copper dialuminide (space group No. 140), Ti_Cu, rich limits set by the pure elements or spontaneous vacancies, ignoring other compounds / optB86b-vdW on r2SCAN geometries (remark: not checked against measurements) / solution energy (Cu-rich, Ti from bulk Ti): 1.10 eV / solution energy (Al-rich, Ti from bulk Ti): 0.62 eV
bare TiN(100) surface, C atom (bonded to 3 H and C; one of 2 alike) of intact adsorbed iPrOH, coverage 0.86 per nm² / r2SCAN ΔSCF on r2SCAN+rVV10 geometries (remark: its lab check passed, but had no case like this; the hole is probably overscreened in this small cell) / core-level C 1s binding energy (from the Fermi level, calibrated to one measured line): 286.42 eV
wurtzite AlN with Ca on 8.33% of the cation sites and Hf on 8.33% of the cation sites, (0001) film at -1% biaxial strain, one quasi-random Al40Ca4Hf4N48 cell / r2SCAN (remark: not checked against measurements) / longitudinal sound speed along c at open circuit: 9.06 km/s
2nd intermediate of In-As scission in InAs wet etching (etchant H2SO4, water solvent, cluster model In(OH)2(H2O)-AsH2), 3 further explicit waters, etchant at 1 mol/L, its parts already together, a path on which the metal first binds the new group; at this point: with the bond whole and a new group other than water on the metal / ωB97M-V/SMD//B3LYP-D4 / In-As Wiberg bond order (bond to the leaving group): 0.57 / intrinsic atomic orbital charge on the central In: 1.43 e / intrinsic atomic orbital charge on the leaving As: 0.32 e
Y-doped, O-deficient Pca2_1 Hf0.5Zr0.5O2 with Y on 6.25% of cation sites and O vacancies on 1.56% (charge-compensating) plus 1.56% (uncompensated) of the O sites, stress-free, one quasi-random Hf15Zr15Y2O62 cell, uniform polarization reversal with oxygen crossing the cation planes, through Pbcm / r2SCAN+rVV10 / volume per cation site (at the transition state): 32.85 Å³ / calculated band gap (at the transition state): 1.03 eV
In-Ga-Zn oxide (amorphous, 10:1:1 metal atomic ratio), In atom (bonded to 6 O at 2.17 to 2.29 Å), defect-free, quenched sample 4 / r2SCAN (remark: such values missed their lab check, which had only other elements; a learned potential made the glass) / quadrupole coupling C_Q of ¹¹⁵In: 160 MHz / field-gradient asymmetry η: 0.76
gas-phase dissociation Al(NEt2) → Al + NEt2 / B2GP-PLYP-D3(BJ)//ωB97X-D3(BJ) (remark: not checked against measurements) / bond dissociation energy at 0 K: 3.71 eV
gas-phase reaction SbMe2I → SbMe2 + I / ωB97M-V//PBE0-D3(BJ) / bond dissociation enthalpy at 298 K: 220.2 kJ/mol / Gibbs energy of reaction at 298 K and 1 bar: 183 kJ/mol / Gibbs energy of reaction at 500 K and 1 bar: 157 kJ/mol / Gibbs energy of reaction at 700 K and 1 bar: 132 kJ/mol
O interstitial in an amorphous Ta2O5 stack between TiN(001) electrodes with 5.2 nm⁻² excess O, 1.8 Å from the electrode's outer plane at interface 2, 8.6×10¹³ per cm² / HSE06 (remark: one site in one model; includes another atom's leaving its site; not checked against measurements) / formation energy at the electrode's Fermi level (against O2 molecules): -2.74 eV
the reaction CCHCHCHC(C)CHC* → CCHC(C)CHCHCC* + H* on Ru(0001) precovered with 3.9 O per nm², 1.02 nm² cell / harmonic transition-state theory on optB88-vdW//rev-vdW-DF2 (remark: the same calculation in rev-vdW-DF2 missed its lab check on clean surfaces' barriers; the layer rearranges into a higher form than its reference, and a lower one may exist) / log10 of the backward rate constant in s⁻¹ (300 °C, per site at unit coverages): 7.3
missing O atom with N added, near the boundary of amorphous HfO2 on amorphous InGaZn4O7, 0.2 Å into the amorphous HfO2 from interface 1 / HISS (remark: one site in one model; the defect moves or rebonds away from this site; a lower structure may be missing; includes a wider rearrangement of the stack; not checked against measurements) / binding energy (positive if bound) relative to a free N atom (charge +2 before and after): 0.56 eV / binding energy (positive if bound) relative to a free N atom (Fermi level at the VBM of amorphous InGaZn4O7): 2.07 eV / binding energy (positive if bound) relative to a free N atom (Fermi level at mid-gap of amorphous InGaZn4O7): 0.56 eV
single Cu adatom on the Co(0001) surface whose outermost layer is one-quarter Sb / r2SCAN+rVV10 (remark: this method missed its lab check on metal adatoms; the added element's arrangement is assumed) / adsorption energy from the free atom (negative if bound): -2.991 eV
oxygen vacancy with 2 incorporated hydrogen atoms near the interface of amorphous Al2O3 on amorphous InGaZn4O7, 5.2 Å into the amorphous Al2O3 from interface 1 / TASK (remark: one site in one model; the passivant doesn't stay bonded at the defect; includes a wider rearrangement of the stack; an unsure charge correction; the same calculation in HSE06 missed its lab check) / transition level above valence band of amorphous InGaZn4O7 (+4/+2): 1.48 eV
In2O3 with an amorphous structure, O atom (neighbours In at 2.07 Å (which has 5 O), In at 2.08 Å (6 O), In at 2.10 Å (5 O); 2.94 Å from the defect) at an O vacancy (charge +2; the missing O was bonded to 3 In; nearest metals In at 2.4 Å, In at 2.6 Å, In at 2.8 Å, In at 3.8 Å and In at 3.9 Å) / LAK with a full core hole on r2SCAN geometries (remark: such values missed their lab check; a learned potential made the glass) / shift of the onset of the O K-edge absorption (relative to the same atom without the defect): -0.31 eV / shift of the centroid of the O K-edge absorption (relative to the same atom without the defect): -0.07 eV
removal of a neutral NO fragment from CF3NO⁺ in vacuum to leave CF3⁺, parent molecule: trifluoronitrosomethane / ωB97M-V//ωB97X-D3(BJ) (remark: not checked against measurements) / dissociation energy at 0 K: 0.80 eV
amorphous oxide of In and Zn in the atomic ratio 1:3, Zn atom (bonded to 4 O at 1.97 to 2.04 Å), defect-free, quenched sample 1 / HSE06 on r2SCAN geometries (remark: such values missed their lab check; a learned potential made the glass; the sign means little, as η is near 1) / quadrupole coupling C_Q of ⁶⁷Zn: 14.2 MHz
Al(C2H5)2(acac)* → Al(C2H5)2* + acac* on NiAl(110) (Al/Ni termination), acac: acetylacetonate / harmonic transition-state theory on RPBE//rev-vdW-DF2 (remark: DFT didn't follow the whole path) / log10 of the backward rate constant in s⁻¹ (300 °C, per site at unit coverages): -2.8 / log10 of the reaction probability per collision from the gas (300 °C): -27.2
gas-phase ligand exchange Ru(C2H5)Cp(CO)2 + AlI3 → RuCpI(CO)2 + Al(C2H5)I2 / PBE0-D3(BJ)//ωB97X-D3(BJ) (remark: not checked against measurements) / reaction enthalpy at 298 K: -6.1 kJ/mol
In-Ga-Zn oxide (amorphous, 2:1:1 metal atomic ratio), O atom (bonded to 1 Ga and 2 Zn; to 1 Ga and 3 Zn without the defect; 3.53 Å from the defect) at interstitial H (charge -1; as a hydroxyl; nearest metals Ga at 2.3 Å, Ga at 2.4 Å, Zn at 2.6 Å, Zn at 2.6 Å and Zn at 2.6 Å) / r2SCAN (remark: such values missed their lab check; a learned potential made the glass; it may ionize in a larger cell; metals trap two of the electrons, and in HSE06 such forms are almost never as stable as charge +1) / quadrupole coupling C_Q of ¹⁷O: 4.60 MHz / field-gradient asymmetry η: 0.40
MeNH2 adsorbed on amorphous HfO2 with 6.7 OH per nm², coverage 0.84 per nm², intact / r2SCAN+rVV10 (remark: not checked against measurements; one small patch, and a learned potential made the glass) / adsorption energy (negative if bound): -1.26 eV
anatase-phase TiO2 in which 2 La and 1 W replace Ti atoms in a cell of 8 formula units, lowest arrangement found, stress-free, space group P1, the ideal anatase cell's axes a ≤ b / LDA (remark: the same calculation in PBEsol on the r2SCAN+rVV10 structure missed its lab check; the anatase cell is probably only metastable; the anatase cell is partly reconstructed) / optical permittivity along a: 5.38 / optical permittivity along b: 5.67 / optical permittivity along c: 5.01
fcc Cu Σ13 (431)[-111] symmetric tilt grain boundary containing Ag, one solute atom per 0.98 nm² / PBEsol (remark: the same calculation in r2SCAN missed its lab check) / segregation energy from a substitutional site in bulk Cu (negative if bound) (most stable site): -0.61 eV
molybdenum (space group No. 229), freestanding 0.67-nm-thick (110)-oriented thin film, 3 atomic layers, with 7.1 F atoms/nm² adsorbed in an ordered layer on the top face, 300 K, current along [1-1-1] / PBEsol on rescaled r2SCAN geometries (remark: not checked against measurements) / ballistic conductance per width: 8.65 G₀/nm / ballistic conductance per cross-sectional area: 1.01 ×10¹⁵ S/m² / ratio to the bulk's ballistic conductance per area: 0.782 / ratio to the bulk's conductivity (at the same constant relaxation time): 0.513 / ratio to the clean film's ballistic conductance (along the same crystal direction): 0.614
WCl6 + Zn → WCl5 + ZnCl reaction with all species adsorbed on W(110) / r2SCAN+rVV10//rev-vdW-DF2 (remark: this method puts whole depositions too far uphill) / reaction energy (each species adsorbed separately): -3.53 eV
wurtzite Al0.75Sc0.25N with Ga on 16.7% of the cation sites, (0001) film at 0% biaxial strain, one quasi-random Al28Sc12Ga8N48 cell, lowest unconstrained path found for polarization reversal in 48 formula units / HSE06 on r2SCAN+rVV10 geometries (remark: not checked against measurements) / switching barrier: 75.8 meV per formula unit
bare anatase TiO2(101), ordered monolayer of the carboxylic acid C12H24O2 (R-COOH → RCOO* + H*, R = undecyl, H* on a surface anion), 2.58 molecules per nm², 1 per cell / rev-vdW-DF2 (remark: not checked against measurements) / reaction energy per molecule (from the uncoated surface and the gas, negative if favourable): -2.04 eV / reaction energy per area (from the uncoated surface and the gas, negative if favourable): -5.3 eV/nm²
InGaZnO4 with an amorphous structure, O atom (bonded to 2 In and 1 Zn; to 2 In and 2 Zn without the defect; 3.44 Å from the defect) at interstitial H (charge -1; as H on metal; nearest metals Ga at 1.6 Å, Zn at 1.8 Å, Zn at 2.9 Å, Zn at 3.2 Å and Zn at 3.3 Å) / r2SCAN (remark: such values missed their lab check; a learned potential made the glass; the structure isn't a minimum in HSE06; usually not the lowest form at this charge) / quadrupole coupling C_Q of ¹⁷O: 3.21 MHz / field-gradient asymmetry η: 0.47
ordered Hf0.5Zr0.5O2 (space group No. 7), C_O-H_i, polar orthorhombic phase, Hf and Zr in alternate (001) planes, charge +3, at a 3-fold site of O, C1 symmetry, local vibrational mode: the highest of 5, mainly a stretch of C-H / HSE06 at r2SCAN's lattice (remark: the structure may be metastable in r2SCAN) / harmonic wavenumber: 3044 cm-1
MgCl2(10-14), reaction Mg(OiPr)* + Cl* → Mg vacancy + MgCl(OiPr)(g) at a top Mg atom (originally bonded to 5 Cl), 1.56 nm² cell / r2SCAN+rVV10 (remark: not checked against measurements) / desorption energy of the etch product: 3.89 eV
fluorinated α-Al2O3(0001), with 15.3 F per nm², reaction Al* + F* + SiBr4(g) → AlBr* + SiFBr3(g) at a top Al atom (originally bonded to 3 O and 3 F), 1.37 nm² cell / RPBE//r2SCAN+rVV10 (remark: not checked against measurements) / reaction energy of the ligand's uptake: 1.16 eV
polar orthorhombic (Pca21) ZrO2 with Ca on 3.12% of the cation sites and compensating vacancies on 1.56% of the O sites, (001) film at 0% biaxial strain, one quasi-random Zr31CaO63 cell, lowest unconstrained path found for polarization reversal in 32 formula units / LDA (remark: not checked against measurements) / switching barrier: 23.2 meV per formula unit
bare cubic TaN(100), distorted, reaction MoO2Cl2 → MoO2Cl* + Cl*, 1.54 nm² cell, gas at 10 Pa / transition-state theory on optB88-vdW//r2SCAN+rVV10 (remark: r2SCAN+rVV10 missed its lab check on sticking probabilities; a higher saddle may lie on the way; a structure isn't fully relaxed; its electronic state is in doubt; the ideal slab's distortion is peculiar to this cell; the product is barely a minimum; the saddle may be that of another motion) / log10 of the reverse rate constant in s⁻¹ (250 °C): 12.2